When an unsupported (011) nanosheet comprising 12 cationic layers of orthorhombic Pca21-Hf₀.₅Zr₀.₅O₂ (polar axis c, Hf and Zr in alternate planes, with 1 × (F⁻ added on the positive face and O replaced by F on the negative face) per 37 Å² cell) is calculated with one-shot HSE06 on r2SCAN+rVV10 orbitals and geometries (remark: not checked against measurements; the k-mesh can miss a band edge), the ionization energy (IE) of the surface toward which the polarization points is 9.03 eV, the ionisation energy at the polarisation's negative face is 6.84 eV, the electron affinity (positive polarization face) is 3.86 eV, the E_vac − E_CBM at the negative polar face is 1.67 eV and the computed band gap (counting any surface states) is 5.17 eV.